Simulation summary

K₃TaNb₂O₉ (space group Cmm2) | hybrid DFT (HSE06) | magnetic moment per atom 0.00 μB per atom